Simulation summary

TiSiO4 (space group I41md) | MACE-MPA-0+D3(BJ) (machine-learned potential) (remark: doubtful: the cell and its end members may not have kept one structure) | energy of mixing ΔE_mix (reference states: TiO2 and SiO2, both in space group P42/mnm): 54.57 meV/atom